{"formula": "cubic PtRu₃", "sg": "Pm3̄m", "xc": "WC", "remark": "doubtful: it includes the strain energy of another functional's geometry", "ΔH_mix from the Fm3̄m end members Pt and Ru [meV/atom]": -31.61}